[r²SCAN+rVV10] low-cristobalite SiO2(101) with 4.9 single silanol groups per square nanometre, reaction O-Fe(acac)2* + H2O → O-Fe(OH)(acac)* + Hacac (co-reactant's ligand exchange; following O-H* + Fe(acac)3 → O-Fe(acac)2* + Hacac; the grafted Fe is bonded to one O of the surface), 1.63 nm² surface cell (remark: not checked against measurements): energy of adsorption before reaction, with negative values for bound states = -0.86 eV, reaction energy ΔE, separated reactants → separated products = 0.78 eV, E_rxn with the gaseous product still adsorbed, relative to the separated reactants = 0.07 eV, desorption energy of the gaseous product = 0.72 eV